First-principles data

compound & system & functional & remark & result \\
\hline
methylated a-SiO2 (SiOCH model) with 2.8 Si-CH3 and 1.4 OH per nm² & reaction O-H* + Ge2H6 → O-GeH2(GeH3)* + H2, 1.45 nm² cell, gas at 10 Pa & transition-state theory on optB88-vdW//r²SCAN+rVV10 & r2SCAN+rVV10 missed its lab check on sticking probabilities; one patch of a glass that a learned potential made; the slab may have a lower form & Arrhenius activation energy of the reaction from the adsorbed state (250 °C) 1.81 eV; log10 of the rate constant of the reaction from the adsorbed state in s⁻¹ (250 °C) -5.7; log10 of the reverse rate constant in s⁻¹ (250 °C) -8.3; log10 of the reaction probability per collision (250 °C) -16.6 \\
amorphous Si3N4 with 4.3 NH2 and 4.3 NH per nm², carrying the product of Mo(PhEt)2 → Mo(PhEt)* + PhEt & reaction Mo(PhEt)* + H2 → Mo(H2)* + PhEt (with further changes of bonds, with the co-reactant's H-H bond parted), 1.16 nm² cell, gas at 10 Pa & transition-state theory on r²SCAN+rVV10 & not checked against measurements; a lower path may exist; its edge-sharing tetrahedra may be unusually reactive; one patch of a glass that a learned potential made; other bonds change too; the precursor's own reaction is doubtful; the saddle covers only part of the step; the slab has a lower form & Arrhenius activation energy of the reaction from the adsorbed state (250 °C) 1.56 eV; log10 of the prefactor of the reaction from the adsorbed state in s⁻¹ (250 °C) 11.6; log10 of the rate constant of the reaction from the adsorbed state in s⁻¹ (250 °C) -3.4; log10 of the reverse rate constant in s⁻¹ (250 °C) 1.8; log10 of the reaction probability per collision (250 °C) -16.5 \\
bare (0001) face of ruthenium & reaction Ru(EtCp)(dmpd) → C14H19Ru* + H* (by C-H scission; Ru(EtCp)(dmpd) = (2,4-dimethylpentadienyl)(ethylcyclopentadienyl)ruthenium) at a full inhibitor layer of 3-hexyne (bound by hexyne → C6H9* + ½ H2; 3.2 per nm²), less one molecule per cell,, 1.57 nm² cell, gas at 10 Pa & transition-state theory on optB88-vdW//r²SCAN+rVV10 & not checked against measurements; an unconfirmed saddle; with estimated vibrations & Arrhenius activation energy of the reaction from the adsorbed state (250 °C) 1.37 eV; log10 of the rate constant of the reaction from the adsorbed state in s⁻¹ (250 °C) 0.8; log10 of the reverse rate constant in s⁻¹ (250 °C) 8.7; log10 of the reaction probability per collision (250 °C) -11.5 \\
non-crystalline Al2O3 with 7.2 surface OH groups per square nanometer & reaction O-H* + HfCl4 → O-HfCl3* + HCl, 1.11 nm² cell, gas at 10 Pa & transition-state theory on optB88-vdW//r²SCAN+rVV10 & r2SCAN+rVV10 missed its lab check on sticking probabilities; includes a surface proton's move; one patch of a glass that a learned potential made; other bonds change too; the saddle may be that of another motion; the slab has a lower form & Arrhenius activation energy of the reaction from the adsorbed state (250 °C) 0.77 eV; log10 of the rate constant of the reaction from the adsorbed state in s⁻¹ (250 °C) 6.9 \\
bare (110) face of tungsten & reaction MoCp2H2 → MoH(C5H5)2* + H* (MoCp2H2 = bis(cyclopentadienyl)dihydridomolybdenum), 1.13 nm² cell, gas at 10 Pa & transition-state theory on optB88-vdW//r²SCAN+rVV10 & r2SCAN+rVV10 missed its lab check on sticking probabilities; the adsorbed molecule has a nearly broken bond & Arrhenius activation energy of the reaction from the adsorbed state (250 °C) 0.34 eV; log10 of the rate constant of the reaction from the adsorbed state in s⁻¹ (250 °C) 10.4 \\